Computed values

- Ti4Rh4AsP3 (P-43m, no. 215): DFT (PBEsol) birefringence (extraordinary less ordinary index) 0.000
- Al4Sb3P (P-43m, no. 215): DFT (PBEsol) birefringence (extraordinary less ordinary index) 0.000
- Zr4Au4AlGa3 (P-43m, no. 215): DFT (PBEsol) birefringence (extraordinary less ordinary index) 0.000
- Cd4Se3S (P-43m, no. 215): DFT (PBEsol) birefringence (extraordinary less ordinary index) 0.000
- Rb6BiAsS8 (P-43m): DFT (PBEsol) birefringence (extraordinary less ordinary index) 0.000